Calculations on an O atom (bonded to 2 In and 1 Zn at 1.88 to 2.10 Å) in amorphous InGaZnO4 (defect-free, quenched sample 3) with r2SCAN with semicore states (remark: such values missed their lab check; a learned potential made the glass) yield a C_Q(¹⁷O) of 5.02 MHz.